monoclinic FeInIrS₅ (C2/m) | HSE06+D3 | atomic volume 19 Å3/atom
monoclinic SnMo₂O₇ (P2/c) | r²SCAN+rVV10 | atomic volume 13 Å3/atom
hexagonal LuScVFe₃ (P6₃mc) | r²SCAN | largest atomic magnetic moment 2.46 μ_B | spontaneous magnetization 0.33 T | magnitude of the spin polarisation of the Fermi-level density of states 21 %
tetragonal SnGeN₂ (I4̄2d) | r²SCAN+rVV10 | net spin moment 0.0 μ_B/atom
monoclinic Mg₂ZrB₄O₁₀ (Pc) | diffusion Monte Carlo on cohesion (with LDA's fixed nodes) | DMC cohesive energy 6.47 eV/atom
hexagonal La₃NiBSe₇ (P6₃) | HSE06 | theoretical bandgap 2.1 eV
SrBiNbO5 (Pna21) | r²SCAN | E_f -2.6 eV/atom
orthorhombic CaTaWC (Amm2), no spin | r²SCAN | density 8.91 g/cm3 | cohesive energy (E_coh) 6.60 eV/atom | density of states at the Fermi energy 0.628 per eV per atom